(2×1) dimer reconstruction of silicon (100) bearing one chemisorbed hydrogen atom on each dimer atom, reaction Si-H* + Ta(OEt)5 → Si-Ta(OEt)4* + EtOH (ligand exchange on a hydrogen-ended surface), computational cell spanning 1.18 nm^2 by HSE06-D3(BJ)//r2SCAN+rVV10 (remark: crowded by its periodic images; its k-points omit Γ, so the gap may be too wide) => calculated band gap of the thin slab at the transition state (surface states included) 2.11 eV
α-cristobalite SiO2(101) with a surface NH2 density of 4.9 nm⁻², etch step (*O)3Si(OH) + H2O(g) → (*O)2Si(OH)2 + *OH (H2O breaking the Si-O back bond, with a neighbouring group of the surface as the proton's relay), lateral cell size: 1.63 nm² by HSE06-D3(BJ)//r2SCAN+rVV10 (remark: the surface is metastable, as it has a lower form) => calculated HOMO–LUMO gap of the thin slab before the step, including surface states 6.19 eV, slab HOMO energy vs. vacuum before the reaction step -6.90 eV, slab conduction band minimum (CBM) including surface states, relative to vacuum, before reaction -0.71 eV, calculated thin-slab energy gap with the products still on the surface, taking surface states into account 6.01 eV
Ge(100)-(2×1), with one H on each dimer atom, etch step (*Ge)2(*GeH)GeCl + HF(g) → (*Ge)2GeClF + *GeH2 (HF breaking the Ge-Ge dimer bond), 1.28 nm² cell by r2SCAN+rVV10 (remark: its k-points omit Γ, so the gap may be too wide) => calculated HOMO–LUMO gap of the thin slab before the step, including surface states 1.39 eV, calculated thin-slab band gap including surface states at the transition state 1.18 eV, calculated thin-slab energy gap with the products still on the surface, taking surface states into account 1.48 eV
β-Si3N4(0001) with 6.0 NH2 and 6.0 NH per nm², reaction N-SiH2(NEt2)* + NH3 + NH3 → N-SiH2(NH2)* + HNEt2 + NH3 (co-reactant's ligand exchange; following N-H* + SiH2(NEt2)2 → N-SiH2(NEt2)* + HNEt2; the grafted Si is bonded to one NH of the surface), 1.50 nm² cell by HSE06-D3(BJ)//r2SCAN+rVV10 => calculated HOMO–LUMO gap of the thin slab before reaction (including surface states) 4.20 eV, slab HOMO energy vs. vacuum before reaction -4.97 eV, lowest unoccupied orbital energy of the unreacted slab on the vacuum scale -0.77 eV, calculated E_LUMO − E_HOMO of the thin slab after the step (surface states counted, any volatile product removed) 4.30 eV, E_HOMO − E_vac of the slab after the reaction step with any gaseous product removed -5.08 eV, slab LUMO energy relative to vacuum after the reaction step (any gaseous product removed) -0.78 eV